Computed values

## chalcopyrite InLiSe2 (I-42d)
derived from perturbation theory for the dielectric response (r²SCAN) results
largest principal refractive index: 2.36
mean Born effective charge Z* of indium: 2.74 e